DFT results

HSE06 gives Na2Ga2S2TeSe [Pm] (on the lattice of In2Ga2S2TeSe) a calculated min. direct gap of 1.606 eV.